DFT results

DFT (r2SCAN) run on cubic InRhNbLi (F4̄3m) finished: bulk over shear modulus = 2.13, longitudinal sound speed = 5.38 km/s, transverse sound speed = 2.89 km/s, mean sound speed = 3.23 km/s, Debye temperature = 383 K, minimum lattice thermal conductivity = 0.99 W/(m K)